Q: What does PET-OMat-S (machine-learned potential) give for a MgV$_{2}$Se$_{4}$(010) slab (C2/m) (8.5 Å thick film)?
A: The E$_{surf}$ is 0.52 J m⁻².